Calculated properties

1. amorphous 3:1:1 indium-gallium-zinc oxide, In atom (bonded to 5 O; 2.69 Å from the defect) at interstitial H (charge -1; as H on metal; nearest metals In at 1.9 Å, In at 2.0 Å, In at 2.7 Å, Zn at 2.9 Å and In at 3.2 Å): r2SCAN meta-GGA (remark: not checked against measurements; a learned potential made the glass; usually not the lowest form at this charge; includes a lasting rearrangement of the glass; without the cell's charged background, about 0.2 eV higher per unit of positive charge; with the core hole its sign may differ) initial-state In 1s binding-energy shift (relative to its element's mean in the defect-free film) 0.19 eV, initial-state In 1s binding-energy shift (relative to the same atom without the defect) 0.07 eV
2. amorphous InGaZnO4 with a low mass density of 5.53 g cm⁻³, In atom (with a share of the trapped electrons; neighbours O at 2.22, 2.28, 2.34, 2.40 and 2.43 Å; nearest metal In at 3.03 Å; 2.95 Å from the defect) at interstitial H (charge -1; as a hydroxyl; nearest metals In at 2.6 Å, In at 2.7 Å, In at 2.9 Å, Ga at 3.1 Å and In at 3.3 Å): r2SCAN meta-GGA (remark: not checked against measurements; a learned potential made the glass; metals trap two of the electrons, and in HSE06 such forms are almost never as stable as charge +1; without the cell's charged background, about 0.2 eV higher per unit of positive charge; with the core hole its sign may differ) initial-state In 1s binding-energy shift (relative to its element's mean in the defect-free film) 0.27 eV, initial-state In 1s binding-energy shift (relative to the same atom without the defect) 0.25 eV
3. amorphous 3:1:2 indium-gallium-zinc oxide, In atom (bonded to 5 O; 2.87 Å from the defect) at an O vacancy (charge +2; the missing O was bonded to 3 In and 1 Zn; nearest metals Zn at 1.9 Å, In at 1.9 Å, In at 2.6 Å, In at 2.9 Å and In at 3.0 Å): r2SCAN meta-GGA (remark: not checked against measurements; a learned potential made the glass; without the cell's charged background, about 0.2 eV higher per unit of positive charge; with the core hole its sign may differ) initial-state In 1s binding-energy shift (relative to its element's mean in the defect-free film) 0.14 eV, initial-state In 1s binding-energy shift (relative to the same atom without the defect) -0.17 eV
4. amorphous In-Ga oxide (In:Ga = 2:1), In atom (bonded to 6 O; 2.92 Å from the defect) at interstitial H (charge -1; as H on metal; nearest metals Ga at 1.5 Å, Ga at 2.6 Å, Ga at 2.9 Å, In at 2.9 Å and In at 3.3 Å): r2SCAN meta-GGA (remark: not checked against measurements; a learned potential made the glass; usually not the lowest form at this charge; includes a lasting rearrangement of the glass; without the cell's charged background, about 0.2 eV higher per unit of positive charge; with the core hole its sign may differ) initial-state In 1s binding-energy shift (relative to its element's mean in the defect-free film) -0.07 eV, initial-state In 1s binding-energy shift (relative to the same atom without the defect) -0.21 eV
5. In-Zn-O in the amorphous phase (In:Zn at. ratio 5:1), In atom (bonded to 5 O; 3.08 Å from the defect) at an O vacancy (charge 0; the missing O was bonded to 3 In; nearest metals In at 1.9 Å, In at 2.5 Å, In at 2.5 Å, In at 3.1 Å and In at 3.3 Å): r2SCAN meta-GGA (remark: not checked against measurements; a learned potential made the glass; it may ionize in a larger cell; with the core hole its sign may differ) initial-state In 1s binding-energy shift (relative to its element's mean in the defect-free film) 0.09 eV, initial-state In 1s binding-energy shift (relative to the same atom without the defect) 0.06 eV
6. amorphous 5:1:6 indium-gallium-zinc oxide, In atom (bonded to 6 O; to 5 O without the defect; 2.93 Å from the defect) at an O vacancy (charge 0; the missing O was bonded to 3 In and 1 Zn; nearest metals In at 1.5 Å, Zn at 1.8 Å, In at 2.3 Å, In at 2.9 Å and Zn at 3.3 Å): r2SCAN meta-GGA (remark: not checked against measurements; a learned potential made the glass; with the core hole its sign may differ) initial-state In 1s binding-energy shift (relative to its element's mean in the defect-free film) 0.18 eV, initial-state In 1s binding-energy shift (relative to the same atom without the defect) 0.16 eV
7. amorphous In-Ga oxide (In:Ga = 1:1), In atom (bonded to 5 O; 3.83 Å from the defect) at interstitial H (charge -1; as a hydroxyl; nearest metals Ga at 2.4 Å, In at 2.6 Å, Ga at 2.9 Å, Ga at 3.0 Å and Ga at 3.1 Å): r2SCAN meta-GGA (remark: not checked against measurements; a learned potential made the glass; metals trap two of the electrons, and in HSE06 such forms are almost never as stable as charge +1; includes a lasting rearrangement of the glass; without the cell's charged background, about 0.2 eV higher per unit of positive charge; with the core hole its sign may differ) initial-state In 1s binding-energy shift (relative to its element's mean in the defect-free film) 0.21 eV, initial-state In 1s binding-energy shift (relative to the same atom without the defect) 0.06 eV
8. amorphous In-Ga-Zn oxide (In:Ga:Zn = 4:1:1), In atom (bonded to 6 O; 2.62 Å from the defect) at interstitial H (charge -1; as a hydroxyl; nearest metals Zn at 2.3 Å, In at 2.5 Å, In at 2.6 Å, In at 2.6 Å and In at 2.8 Å): r2SCAN meta-GGA (remark: not checked against measurements; a learned potential made the glass; it may ionize in a larger cell; metals trap two of the electrons, and in HSE06 such forms are almost never as stable as charge +1; without the cell's charged background, about 0.2 eV higher per unit of positive charge; with the core hole its sign may differ) initial-state In 1s binding-energy shift (relative to its element's mean in the defect-free film) -0.43 eV, initial-state In 1s binding-energy shift (relative to the same atom without the defect) 0.37 eV
9. amorphous 10:1:1 indium-gallium-zinc oxide, In atom (bonded to 5 O and 1 H; to 6 O without the defect; 2.12 Å from the defect) at an O vacancy holding one H (charge +1; as H on metal; the missing O was bonded to 3 In; nearest metals In at 2.1 Å, In at 2.2 Å, In at 2.3 Å, In at 3.5 Å and In at 3.8 Å): r2SCAN meta-GGA (remark: not checked against measurements; a learned potential made the glass; without the cell's charged background, about 0.2 eV higher per unit of positive charge; with the core hole its sign may differ) initial-state In 1s binding-energy shift (relative to its element's mean in the defect-free film) 0.18 eV, initial-state In 1s binding-energy shift (relative to the same atom without the defect) 0.60 eV
10. amorphous 1:4:1 indium-gallium-zinc oxide, In atom (bonded to 5 O; 3.36 Å from the defect) at an O vacancy (charge 0; the missing O was bonded to 1 In and 2 Ga; nearest metals Ga at 1.3 Å, Ga at 1.6 Å, In at 2.2 Å, In at 3.4 Å and Ga at 3.4 Å): r2SCAN meta-GGA (remark: not checked against measurements; a learned potential made the glass; with the core hole its sign may differ) initial-state In 1s binding-energy shift (relative to its element's mean in the defect-free film) 0.45 eV, initial-state In 1s binding-energy shift (relative to the same atom without the defect) 0.09 eV
11. amorphous 5:1:3 indium-gallium-zinc oxide, In atom (bonded to 6 O; 2.79 Å from the defect) at interstitial H (charge +1; as a hydroxyl; nearest metals Zn at 2.4 Å, In at 2.5 Å, In at 2.8 Å, In at 3.0 Å and In at 3.1 Å): r2SCAN meta-GGA (remark: not checked against measurements; a learned potential made the glass; without the cell's charged background, about 0.2 eV higher per unit of positive charge; with the core hole its sign may differ) initial-state In 1s binding-energy shift (relative to its element's mean in the defect-free film) 0.14 eV, initial-state In 1s binding-energy shift (relative to the same atom without the defect) 0.03 eV
12. In-Zn-O in the amorphous phase (In:Zn at. ratio 1:1), In atom (bonded to 5 O; to 6 O without the defect; 2.31 Å from the defect) at an O vacancy (charge 0; the missing O was bonded to 1 In and 3 Zn; nearest metals Zn at 1.4 Å, Zn at 1.8 Å, Zn at 1.9 Å, In at 2.3 Å and Zn at 3.0 Å): r2SCAN meta-GGA (remark: not checked against measurements; a learned potential made the glass; with the core hole its sign may differ) initial-state In 1s binding-energy shift (relative to its element's mean in the defect-free film) -0.06 eV, initial-state In 1s binding-energy shift (relative to the same atom without the defect) 0.27 eV
13. amorphous In2O3, In atom (bonded to 6 O; 2.82 Å from the defect) at interstitial H (charge -1; as a hydroxyl; nearest metals In at 2.7 Å, In at 2.8 Å, In at 2.9 Å, In at 3.0 Å and In at 3.1 Å): r2SCAN meta-GGA (remark: not checked against measurements; a learned potential made the glass; it may ionize in a larger cell; metals trap two of the electrons, and in HSE06 such forms are almost never as stable as charge +1; without the cell's charged background, about 0.2 eV higher per unit of positive charge; with the core hole its sign may differ) initial-state In 1s binding-energy shift (relative to its element's mean in the defect-free film) 0.14 eV, initial-state In 1s binding-energy shift (relative to the same atom without the defect) 0.05 eV
14. amorphous 2:1:1 indium-gallium-zinc oxide, In atom (with a share of the trapped electrons; neighbours O at 2.08, 2.17, 2.18 and 2.22 Å; nearest metal Zn at 2.65 Å; 1.86 Å from the defect) at an O vacancy (charge 0; the missing O was bonded to 3 In and 1 Zn; nearest metals Zn at 1.8 Å, In at 1.9 Å, In at 2.1 Å, In at 2.2 Å and In at 3.6 Å): r2SCAN meta-GGA (remark: not checked against measurements; a learned potential made the glass; includes a lasting rearrangement of the glass; with the core hole its sign may differ) initial-state In 1s binding-energy shift (relative to its element's mean in the defect-free film) 0.14 eV, initial-state In 1s binding-energy shift (relative to the same atom without the defect) 0.19 eV
15. amorphous 1:3:2 indium-gallium-zinc oxide, In atom (bonded to 5 O; 3.32 Å from the defect) at an O vacancy holding one H (charge +1; as H on metal; the missing O was bonded to 1 In and 2 Ga; nearest metals Ga at 1.9 Å, Ga at 1.9 Å, In at 2.7 Å, Zn at 3.4 Å and In at 3.5 Å): r2SCAN meta-GGA (remark: not checked against measurements; a learned potential made the glass; without the cell's charged background, about 0.2 eV higher per unit of positive charge; with the core hole its sign may differ) initial-state In 1s binding-energy shift (relative to its element's mean in the defect-free film) 0.17 eV, initial-state In 1s binding-energy shift (relative to the same atom without the defect) 0.05 eV
16. amorphous 1:1:2 indium-gallium-zinc oxide, In atom (bonded to 5 O; 3.91 Å from the defect) at interstitial H (charge -1; as H on metal; nearest metals Zn at 1.6 Å, Zn at 1.9 Å, Zn at 2.6 Å, Ga at 2.8 Å and Zn at 3.2 Å): r2SCAN meta-GGA (remark: not checked against measurements; a learned potential made the glass; usually not the lowest form at this charge; without the cell's charged background, about 0.2 eV higher per unit of positive charge; with the core hole its sign may differ) initial-state In 1s binding-energy shift (relative to its element's mean in the defect-free film) -0.04 eV, initial-state In 1s binding-energy shift (relative to the same atom without the defect) -0.03 eV
17. amorphous 4:2:3 indium-gallium-zinc oxide, In atom (bonded to 5 O; 3.86 Å from the defect) at interstitial H (charge +1; as a hydroxyl; nearest metals Zn at 2.3 Å, Zn at 2.4 Å, In at 2.7 Å, In at 2.8 Å and Ga at 2.9 Å): r2SCAN meta-GGA (remark: not checked against measurements; a learned potential made the glass; the structure isn't a minimum in HSE06; includes a lasting rearrangement of the glass; without the cell's charged background, about 0.2 eV higher per unit of positive charge; with the core hole its sign may differ) initial-state In 1s binding-energy shift (relative to its element's mean in the defect-free film) 0.09 eV, initial-state In 1s binding-energy shift (relative to the same atom without the defect) 0.03 eV
18. amorphous 3:2:1 indium-gallium-zinc oxide, In atom (bonded to 6 O; 3.74 Å from the defect) at an O vacancy (charge +2; the missing O was bonded to 2 In and 2 Ga; nearest metals In at 2.2 Å, Ga at 2.2 Å, Ga at 2.3 Å, In at 2.4 Å and In at 3.0 Å): r2SCAN meta-GGA (remark: not checked against measurements; a learned potential made the glass; includes a lasting rearrangement of the glass; without the cell's charged background, about 0.2 eV higher per unit of positive charge; with the core hole its sign may differ) initial-state In 1s binding-energy shift (relative to its element's mean in the defect-free film) -0.24 eV, initial-state In 1s binding-energy shift (relative to the same atom without the defect) 0.08 eV